Simulation summary

Calculations on Br(S) (next to 3 V) in S4VW [#187] (x_Br = 25%) with LDA (remark: doubtful: the average over energy may be far from the value at the Fermi level itself, and can even change the other way) yield a DOS within ~0.4 eV of EF of 0.131 states/eV per atom.